Simulation summary

At the rev-vdW-DF2 level, Sc$_2$Nb$_2$SnGe (No. 74) (remark: doubtful: it includes the strain energy of another functional's geometry) shows a ΔE$_{mix}$ vs. P4/nmm ScNbGe and P4/nmm ScNbSn of 23.69 meV/atom.